Simulation summary

Formula, Symmetry, Case, Functional, Remark, Result, experimental value
trigonal HfMoSi₂C₄, P3m1, "+2% (0001) biaxial strain, out-of-plane dimension fixed", SOGGA11, -, E_strained − E_unstrained 13.49 meV/atom; avg. in-plane stress (+ = tension) 8.601 GPa, -
rhombohedral Ba₂Rh₂Zn, R-3m, biaxially strained by -1.6% in the (0001) plane, PBEsol, -, min. optical phonon freq. at Γ (imag. as negative) 27.78 cm^-1, -
cubic Y₃InN, Pm-3m, -, AM05, without LO-TO splitting, ω_max(Γ) 416 cm^-1, -
cubic Cs₂LiInCl₆, Fm-3m, pressure: 1 GPa, r2SCAN, -, min. optical phonon freq. at Γ (imag. as negative) 57.85 cm^-1; average ε_∞ 3.000; directionally averaged long-wavelength refractive index 1.732; signed birefringence (n_ε − n_ω) 0.000, -
rhombohedral Cd₂Mg₃S₂Te₃, R3m, biaxially strained by +1% in the (0001) plane, PET-MAD-S 1.6 (machine-learned potential), -, min. optical phonon freq. at Γ (imag. as negative) 22.88 cm^-1, -
Na4OCl2, I4/mmm, -, N12, without LO-TO splitting, ω_max(Γ) 440 cm^-1, -
rhombohedral ZrSSe, R-3m, in the PtSSe lattice, rVV10, -, min. optical phonon freq. at Γ (imag. as negative) 49.27 cm^-1, -
rhombohedral CdBe₃S₄, R3m, pressure: 0.5 GPa, HSE06, -, volume per atom 16.6 Å3/atom, -
CuZr3N4, I4/mmm, -, MACE-MPA-0 (machine-learned potential), -, elastic constant C44 81.65 GPa; ν_VRH 0.301; polycrystalline P-wave velocity 6.464 km s⁻¹; polycrystalline shear wave velocity 3.451 km s⁻¹; Debye temperature derived from elastic moduli 504.0 K, -
tetragonal WO₃, P4/nmm, sheared by +3% between the [001] and [110] axes, vdW-DF3-opt1, -, theoretical direct band gap 0.572 eV, "unstrained WO3 (P21/c): smallest direct gap = 3.5 eV (direct optical gap, photoelectrochemical)"
CaB2Se4, Cccm, -, HSE06, -, E_f -0.75 eV atom⁻¹, -
Li5InO4, P2/m, -, MS-PBEl, -, conduction-band effective mass 0.51 m_0, -
CsNaHgSe2, I-4m2, -, r2SCAN, -, volume per atom 30.9 Å3/atom, -
cubic ZrAgCu₄, F-43m, -, LDA, doubtful: it includes the strain energy of another functional's geometry, E_f -0.18 eV atom⁻¹, -
monoclinic CoAuBi₃, P2₁/m, biaxially strained by -1% in the (001) plane, optB88-vdW, -, D(E) averaged from about 0.2 eV below to about 0.2 eV above E_F 0.595 states/eV per atom, -
rhombohedral Cd₂BiSbO₆, R-3, -, r2SCAN+D3(BJ), -, min. optical phonon freq. at Γ (imag. as negative) 52.25 cm^-1; average ε_∞ 4.945; directionally averaged long-wavelength refractive index 2.224; signed birefringence (n_ε − n_ω) 0.024, -
cubic Mg₆TlGaN, F-43m, -, r2SCAN, -, ρ 4.354 g/cm3; ⟨d_NN⟩ 2.346 angstrom; cell length a 8.715 angstrom; Tl–neighbour distance averaged over the 12 closest atoms 3.082 angstrom; Ga–neighbour distance averaged over the 12 closest atoms 3.082 angstrom, -
YAuAgGa, Imm2, -, PET-OMat-S (machine-learned potential), -, volume per atom 19.9 Å3/atom, -
tetragonal MnCo₂Ga₃, P4/mmm, -, PET-OMat-S (machine-learned potential), -, bulk modulus K 143 GPa, -
NiBi2, C2/m, +2.4% uniaxial strain along [001], HISS, -, theoretical E_g 0.00 eV, -
tetragonal Co₂PtPd, P4/mmm, -, SevenNet-0 (machine-learned potential), -, bulk modulus K 191 GPa, -
cubic ZrV₃, Fm-3m, in the TiV₃ lattice, HSE06, -, D(E) averaged from about 0.2 eV below to about 0.2 eV above E_F 0.970 states/eV per atom; mean Fermi velocity ⟨v_F⟩ 4.895 10⁵ m/s, -
NaSnI3, Cmc21, -, rVV10, -, volume per atom 39.2 Å3/atom, -
Sr2Ru4Ge2AsP, Amm2, -1% biaxial strain in the (100) plane, HSEsol+SOC, -, D(E) averaged from about 0.2 eV below to about 0.2 eV above E_F 0.318 states/eV per atom; E_strained − E_unstrained 2.555 meV/atom; avg. in-plane stress (+ = tension) -2.329 GPa, -